{"compound": "MnCo2Ni9", "space_group": "I4/mmm", "system": "I4/mmm order with 56% unlike pairs", "method": "MACE-MPA-0 (machine-learned potential)", "E − E(P4/mmm ordering) [meV/atom]": -1.583}
{"compound": "ScAu6Zn", "space_group": "C2/m", "system": "atomic ordering with C2/m symmetry", "method": "r²SCAN", "remark": "doubtful: it includes the strain energy of another functional's geometry", "E − E(P4/mmm ordering) [meV/atom]": 2.398}
{"compound": "Sc2AsSb", "space_group": "Fd-3m", "method": "PBEsol", "E − E(P4/mmm ordering) [meV/atom]": -49.93}
{"compound": "Nb3W4Mo", "space_group": "I4/mmm", "system": "I4/mmm configuration, 42% heteroatomic pairs", "method": "PET-OMat-S (machine-learned potential)", "E − E(P4/mmm ordering) [meV/atom]": 0.260}
{"compound": "TiAu4Zn3", "space_group": "I41/amd", "method": "r²SCAN", "remark": "doubtful: it includes the strain energy of another functional's geometry", "E − E(P4/mmm ordering) [meV/atom]": 16.92}
{"compound": "Pb3CdS4", "space_group": "I4/mmm", "method": "HSE06", "remark": "doubtful: it includes the strain energy of another functional's geometry", "E − E(P4/mmm ordering) [meV/atom]": 7.258}
{"compound": "Ti3W2Rh", "space_group": "I4/mmm", "system": "I4/mmm configuration, 67% heteroatomic pairs", "method": "MS2", "remark": "doubtful: it includes the strain energy of another functional's geometry", "E − E(P4/mmm ordering) [meV/atom]": 14.27}
{"compound": "Fe6PtPd", "space_group": "Cm", "method": "optPBE-vdW", "remark": "doubtful: it includes the strain energy of another functional's geometry", "E − E(P4/mmm ordering) [meV/atom]": 0.745}
{"compound": "FrCsPtH2", "space_group": "I4mm", "method": "SCAN+rVV10", "E − E(P4/mmm ordering) [meV/atom]": -0.273}
{"compound": "Au9AgIn2", "space_group": "I4/mmm", "system": "I4/mmm configuration, 56% heteroatomic pairs", "method": "SevenNet-0 (machine-learned potential)", "E − E(P4/mmm ordering) [meV/atom]": -7.551}
{"compound": "Co2NiIn3", "space_group": "I4/mmm", "system": "I4/mmm configuration, 67% heteroatomic pairs", "method": "MS1", "remark": "doubtful: it includes the strain energy of another functional's geometry", "E − E(P4/mmm ordering) [meV/atom]": -25.89}
{"compound": "Ti3Ru2Cu", "space_group": "I4/mmm", "system": "I4/mmm configuration, 56% heteroatomic pairs", "method": "WC", "remark": "doubtful: it includes the strain energy of another functional's geometry", "E − E(P4/mmm ordering) [meV/atom]": 15.34}